| crystal | space group | method | remark | average high-frequency dielectric constant | zero-frequency electronic refractive index (directional average) |
|---|---|---|---|---|---|
| GaSnIO6 | P312 | DFT (PBEsol) | doubtful | 6.458 | 2.541 |